DFT results

Co₂NiRuSi₈ (space group I4/mmm, No. 139); DFT (PBE) (remark: doubtful: it includes the strain energy of another functional's geometry); mixing energy relative to CoNiSi₄ and CoRuSi₄ in the P4/mmm structure: 1.907 meV/atom